DFT results

a Si dangling bond (backed by two Si and one O) with added H near the interface of HfO2 on Si(001), 0.6 Å into the Si from interface 2, the lower (001) face of Si against HfO2 by r2SCAN (remark: one site in one model; a lower structure may be missing; the same calculation in HSE06 missed its lab check) -> H binding energy for a Fermi level at the top of the Si valence band, measured from interstitial H lying 7.9 Å into the Si (positive means bound) 2.32 eV, energy released on capture of an interstitial H atom from 7.9 Å inside the Si with the Fermi level midway between the VBM and CBM of Si 2.70 eV, binding energy with respect to the hydrogen interstitial 7.9 Å deep in the silicon (positive when bound) for a Fermi level at the silicon conduction band edge 2.70 eV